## Sn3Ag2Se8 in #12, In atom occupying a Sn lattice site (site 2 of 2), sublattice concentration 1/6
LDA results
calculated gap between the highest occupied and lowest unoccupied levels: 0.000 eV

## AlIn5As3Sb3 in #6
r²SCAN results
calculated gap between the highest occupied and lowest unoccupied levels: 0.077 eV